DFT results

Calculations on the (110) surface of Cs2RbBiTe3 (space group P213) with r²SCAN+rVV10 yield an ionization potential (IP) of 4.43 eV.
With r²SCAN+rVV10, we obtain for the (010) surface of Li2GeAs2 (space group Fdd2) an ionization potential (IP) of 4.80 eV.